Simulation summary

formula, symmetry, case, method, result
ordered PbS₀.₅Se₀.₅, "P4/mmm, No. 123", -, LDA, length of lattice vector a 4.203 angstrom; lattice parameter c 5.940 angstrom; crystal density 8.315 g cm⁻³; mean nearest-neighbor separation 2.970 angstrom; minimum first-shell coordination distance d_min of Se 2.970 angstrom; d_max from Se to its first coordination shell 2.972 angstrom
Ba2Cu2CS, P-6m2, -, PBEsol, ΔHf -0.18 eV/atom
TiWRu₂, "P4/mmm, No. 123", -, MACE-MPA-0 (machine-learned potential), Hill-averaged shear modulus GH 122.4 GPa; aggregate Young's modulus Y (VRH) 320.4 GPa; elastic constant C11 436.9 GPa; elastic constant C12 145.8 GPa; elastic constant C13 219.5 GPa; elastic constant C33 496.5 GPa
ordered InTe₀.₂₅Se₀.₅S₀.₂₅, "P3m1, No. 156", -, PET-MAD-S 1.6+D3(BJ) (machine-learned potential), elastic constant C44 9.35 GPa; Poisson's ratio (Voigt–Reuss–Hill average) 0.275
ScAl₂As₃, "P6̄m2, No. 187", -, PBE, calculated bandgap energy 0.00 eV
BaCaAs, "I4/mmm, No. 139", -, PBE, atomic volume 33.0 Å^3/atom
Li2FeP2S6, P312, "+1.5% biaxial strain in the (0001) plane, other dimensions held", PBEsol, largest local spin magnetic moment μ_spin 3.237 μB; strain energy 3.252 meV/atom; average in-plane stress (σxx + σyy)/2 (tensile > 0) 2.011 GPa
In₃Ga₂AlP₆, "P3m1, No. 156", +1.2% biaxial strain in the (0001) plane, HSE06@PBE, calculated bandgap energy 1.46 eV
CuAu-ordered GaAs₀.₅Sb₀.₅, -, +1.5% uniaxial strain along [001], PBE, atomic volume 26.9 Å^3/atom
GdRu₃, "Pm3̄m, No. 221", -, WC, total magnetic moment per atom 1.51 μB per atom
ordered Mg₀.₂₅Cd₀.₅Zn₀.₂₅Te, "Cm, No. 8", +1% uniaxial strain along [001], HSE06@PBE, calculated minimum direct band gap 1.704 eV
ordered Hf₀.₇₅Ti₀.₂₅O₂, "I4̄2m, No. 121", -, rVV10+U, atomic volume 11.3 Å^3/atom